HSE06 hybrid DFT predicts that nickel (space group Pm-3n, No. 223) has a magnetic moment per atom of 1.00 μ_B/atom. Experiment gives Ni (Fm-3m) a saturation moment per atom of 0.6 μB (bulk value). r2SCAN meta-GGA gives MnPd (space group Cmmm, No. 65) (remark: not the ground state) a magnetic moment per atom of 2.23 μ_B/atom. M06-SX gives K2FeGeTe4 (space group I-42m, No. 121) (ε_[001] = +1%, uniaxial) (remark: doubtful: the cell isn't fully relaxed) a magnetic moment per atom of 0.50 μ_B/atom. DFT-LDA gives Ba2IrPdO6 (space group Fm-3m, No. 225) (remark: not the ground state; doubtful: a missing or small moment may come from starting with too little spin, or none) a magnetic moment per atom of 0.00 μ_B/atom. LDA (VWN) gives TiCu3 (space group P4/mmm, No. 123) (remark: doubtful) a magnetic moment per atom of 0.09 μ_B/atom. HSE06 hybrid DFT predicts that Cd4MnSeTe4 (space group R3m, No. 160) (remark: not the ground state) has a magnetic moment per atom of 0.50 μ_B/atom. rMS-RPBEl gives NbVF6 (space group I4/mmm, No. 139) a magnetic moment per atom of 0.00 μ_B/atom. r2SCAN meta-GGA gives CrCu4In (space group F-43m, No. 216) a magnetic moment per atom of 0.64 μ_B/atom. rVV10 gives PtMnTe4 (space group P2/m, No. 10) (remark: not the ground state) a magnetic moment per atom of 0.47 μ_B/atom. HSE06 hybrid DFT predicts that Ca2Fe4B4ON (space group Cmmm) has a magnetic moment per atom of 0.73 μ_B/atom. HSE06 hybrid DFT predicts that RuCuBi2O6 (space group R3) (at 2 GPa) (remark: not the ground state) has a magnetic moment per atom of 0.30 μ_B/atom. WC predicts that Mn3Pt (space group Pm-3m, No. 221) has a magnetic moment per atom of 0.43 μ_B/atom. PBE0 gives PbInFeF6 (space group P3m1) a magnetic moment per atom of 0.56 μ_B/atom. rVV10 gives V2CdCl6 (space group C2/m) (remark: not the ground state) a magnetic moment per atom of 0.67 μ_B/atom. GGA-PBEsol gives FePt2Ni (space group P4/mmm, No. 123) (ε_[001] = -1.5%, uniaxial) a magnetic moment per atom of 1.17 μ_B/atom. HISS gives FeCu4S4 (space group I-42m, No. 121) a magnetic moment per atom of 0.44 μ_B/atom.